Simulation summary

the reaction SiCl2CH3* → CH3* + SiCl2* on Si-terminated TaSi2(10-12)
functional: r²SCAN+rVV10//rev-vdW-DF2
remark: not checked against measurements
ΔE of reaction with adsorbates at infinite separation: -0.01 eV

Ni(CH2CHCH2)* on the Ni-terminated δ-Ni2Si(100) surface (axes b < a < c)
functional: RPBE//rev-vdW-DF2
remark: the same calculation in rev-vdW-DF2 missed its lab check
formation energy referenced to solid Ni and gas-phase CH4 and H2: 2.97 eV

gas-phase ion-pair formation e⁻ + AlCl(OiPr) → Al(OiPr)⁺ + Cl⁻ + e⁻
functional: CCSD(T)//ωB97X-D3(BJ)
remark: not checked against measurements
thermochemical threshold at 0 K: 7.99 eV

M-phase (P21/c) ZrO2 (001) film with 6 layers of metal ions and vacuum on both sides, 1×2 cell, bare
functional: one-shot HSE06 on r²SCAN+rVV10 orbitals and geometries
remark: not checked against measurements; the k-mesh can miss a band edge
E_vac − E_VBM averaged over both surfaces: 8.67 eV
E_ea averaged over the two sides: 3.15 eV
calculated band gap (counting any surface states): 5.5 eV

H at an interstitial site in amorphous In-Ga-Zn oxide (In:Ga:Zn = 3:1:2 at. ratio), 168-atom sample no. 1
functional: HSE06 + transition-state theory with r²SCAN prefactors
remark: a learned potential made the glass; the activation energy is too high, to judge by measurements
log10 of the defect diffusivity in cm²/s, charge +1, 100 °C: -15.0
log10 of the defect diffusivity in cm²/s, charge +1, 200 °C: -12.4
log10 of the defect diffusivity in cm²/s, charge +1, 300 °C: -10.7
log10 of the defect diffusivity in cm²/s, charge +1, 400 °C: -9.5

substitutional Sr_Zr defect at the (010) 180° domain wall of Pca2_1 ZrO2, with the tetragonal pattern reversed and the polar layers in register, which is locally Pbca, charge -2, defect at (0, 0, 0) of the non-polar parent's cell, one defect per 54 Å² of wall, wall moving with oxygen crossing the cation plane
functional: r²SCAN on r²SCAN+rVV10 geometries
remark: not checked against measurements; uncorrected for its images' field, which can attract the wall
activation energy for the domain wall to step through the defect (easier direction): 0.714 eV
E_a for the wall step through the defect, harder direction: 0.782 eV
overall DW propagation barrier across the defect site (easier direction): 0.800 eV
largest overall uphill energy for the domain wall to get past the defect, harder of the two directions: 0.880 eV

monoclinic hafnium oxide (P21/c), N_i, net spin 0 μB at charge +3 and 1 μB at charge +2
functional: HISS
remark: such barriers missed their lab check, and real ones can be far lower
E_b (Marcus), electron capture, q = +3: 2.40 eV

the reaction Rh(C2H4)2(Cp)* → Rh(cyclo[CCHCHCHCH])(C2H4)2* + H* on Rh(111) precovered with 10.2 O per nm², 1.57 nm² cell
functional: harmonic transition-state theory on optB88-vdW//rev-vdW-DF2
remark: the same calculation in rev-vdW-DF2 missed its lab check on clean surfaces' barriers; includes a transfer of charge that depends on the cell, and is probably overstated; may be too fast, as any rise to the separated fragments isn't counted
log10(k_f/s⁻¹) at 200 °C: 6.7
log10(k_f/s⁻¹) at 300 °C: 7.7
log10(k_f/s⁻¹) at 400 °C: 8.5

single gas-phase pair of neutral Fe and In atoms, lowest electronic state found, relative to the separate atoms
functional: scalar-relativistic r²SCAN
remark: not checked against measurements
interatomic potential at 2.2 Å: -1.052 eV
interatomic potential at 2.4 Å: -1.628 eV

H at an interstitial site in amorphous In-Ga-Zn oxide (In:Ga:Zn = 10:1:1 at. ratio), 177-atom sample no. 6
functional: r²SCAN
remark: a learned potential made the glass; not checked against measurements; the RPA puts such levels lower in energy
thermodynamic transition level (+1/-1) below E_C (most favorable site per charge state, only hydride configurations at q = -1): -1.23 eV
CTL (+1/-1) depth from the CBM, most stable site at each charge: -1.23 eV

elementary step *Al(N(CH3)2)(acac) → *Al(N(CH3)2) + *acac on the Al/Sc termination of Al3Sc(111), acac: acetylacetonate
functional: RPBE//rev-vdW-DF2
remark: DFT didn't follow the whole path
forward activation barrier from the adsorbed reactant: 1.34 eV

clean (0001) surface of ruthenium, reaction Ru(tmm)(CO)3 → C7H5O3Ru* + H* (by C-H scission; Ru(tmm)(CO)3 = tricarbonyl(trimethylenemethane)ruthenium) at a full inhibitor layer of trimethylamine (bound by NMe3 → C3H8N* + ½ H2; 3.2 per nm²), 1.57 nm² cell
functional: r²SCAN+rVV10
net Bader charge of the reacting Ru atom at the TS: 0.11 e
net Bader charge of the reacting C atom at the TS: -0.36 e
net Bader charge of the reacting H atom at the TS: -0.04 e

Ni2LiSi (Fm-3m), (110) top surface, current along [1-10], single crystal with fully diffuse surfaces
functional: r²SCAN + a Boltzmann size-effect model
remark: not checked against measurements; its bulk resistivity comes from a calculation that missed its lab check
line resistivity at 295 K (5 nm CD, aspect ratio 1): 20.7 micro-ohm cm
line resistivity at 295 K (10 nm CD, aspect ratio 1): 13.6 micro-ohm cm
line resistivity at 295 K (20 nm CD, aspect ratio 1): 9.95 micro-ohm cm

amorphous In-Ga-Zn oxide (In:Ga:Zn = 1:2:1), O atom (bonded to 2 Ga and 1 Zn; 2.83 Å from the defect) at an O vacancy (charge +2; the missing O was bonded to 3 Ga; nearest metals Ga at 2.0 Å, Ga at 2.1 Å, Ga at 2.2 Å, Zn at 2.7 Å and Zn at 3.1 Å)
functional: r²SCAN
remark: not checked against measurements; a learned potential made the glass; without the cell's charged background, about 0.2 eV higher per unit of positive charge; with the core hole its sign may differ
O 1s XPS binding energy shift (initial-state approximation) referenced to the mean of all O sites in the defect-free film: -0.03 eV
initial-state ΔBE(O 1s) vs. the same atom without the defect: -0.25 eV

anatase-type TiO2 with Ti-site co-doping by 1 Al and 1 Ta per 8 formula units, lowest arrangement found, stress-free, space group P-42m, the ideal anatase cell's axes a ≤ b
functional: r²SCAN+rVV10
remark: not checked against measurements
a-axis lattice constant: 3.769 Å
lattice parameter b: 3.769 Å
unit cell parameter c: 9.559 Å
cell volume per formula unit: 33.94 Å3

Li single atom on free-standing 1L 1T-PtSe2 with one V_Pt
functional: HSE06+rVV10 on r²SCAN+rVV10 geometries
remark: the same calculation in r2SCAN+rVV10 missed its lab check
saddle-point energy for passing through, measured from the free-atom limit: -2.14 eV
energy at the top of the pass-through path measured from the adatom state on the pristine monolayer: -0.14 eV

reaction MoFCl5⁺(g) → MoCl5(g) + F⁺(g)
functional: ωB97M-V//ωB97X-D3(BJ)
remark: not checked against measurements
ΔE of dissociation at 0 K: 9.85 eV

gas-phase conversion of ZrCl4 to Zr(SiH3)Cl3 via silylation by SiH4 with release of HCl
functional: transition-state theory with Eckart tunneling on PBE0-D3(BJ)//ωB97X-D3(BJ)
remark: not checked against measurements
log₁₀ of the second-order rate constant (cm³ molecule⁻¹ s⁻¹) in the infinite-pressure limit at 100 °C: -37.4
log₁₀ of the second-order rate constant (cm³ molecule⁻¹ s⁻¹) in the infinite-pressure limit at 200 °C: -32.0
log₁₀ of the second-order rate constant (cm³ molecule⁻¹ s⁻¹) in the infinite-pressure limit at 300 °C: -28.4
log₁₀ of the second-order rate constant (cm³ molecule⁻¹ s⁻¹) in the infinite-pressure limit at 400 °C: -25.9

diamond cubic silicon, (In_Si–Au_Si) defect complex, net spin 2 μB at charge 0 and 1 μB at charge -1
functional: r²SCAN
remark: the spin is unsure; a lower electronic state was found; such barriers missed their lab check, and real ones can be far lower
E_b (Marcus), electron capture, q = 0: 0.10 eV
Marcus-theory energy barrier to hole capture, initial charge -1: 0.39 eV

a (001) superlattice of rutile TiO2 and ZrO2, 1 and 3 cation planes in turn, stress-free, space group Cmmm, the ideal rutile cell's axes a ≤ b, single domain at 0 K and fixed strain
functional: r²SCAN+rVV10 with PBEsol's Born charges and ε∞
remark: this method missed its lab check; undoped rutile TiO2 comes out much too soft
smallest principal value of the zero-frequency dielectric tensor: 59.9
intermediate principal component of the diagonalized static dielectric tensor: 62.5
largest principal component of the total (electronic + ionic) static dielectric tensor: 78.6

SnO2 (tetragonal, P42/mnm) with 4.17% Ti occupancy of the Sn site (1.1×10²¹ cm⁻³), periodic array of neutral dopants, at the undoped r2SCAN lattice, no spin-orbit coupling
functional: LAK on r²SCAN geometries
remark: not checked against measurements
mean energy of the second-lowest Ti d level in the conduction band (above the valence band edge): 3.63 eV
bottom of the second-lowest Ti d level in the conduction band (above the valence band edge): 3.51 eV
top of the second-lowest Ti d level in the conduction band (above the valence band edge): 3.74 eV
filling of the second-lowest Ti d level in the conduction band: 0.0 %
share on Ti of the second-lowest Ti d level in the conduction band: 80 %

hafnon (hafnium silicate), (H_i–H_i) defect complex, charge -1, spin 1/2, about C2 symmetry, nucleus: Hf with 8 O at 2.11 to 2.31 Å, 3.1 Å from the atom with the most spin, mean of 2 alike
functional: HSE06
remark: this charge is never the stable one; the isotropic part lacks core polarization
A_iso(¹⁷⁷Hf): 6.93 MHz
axial part (A∥ − A_iso)/2 of the ¹⁷⁷Hf hyperfine tensor: 0.31 MHz

gaseous LaF2, name: lanthanum difluoride
functional: B2GP-PLYP-D3(BJ)//ωB97X-D3(BJ)
remark: not checked against measurements; the ion may have a lower form
adiabatic electron affinity E_ea: 0.93 eV
anion vertical detachment energy: 1.03 eV

gaseous Br2, name: bromine
functional: ωB97X-D3(BJ)
Br–Br interatomic distance: 2.273 Å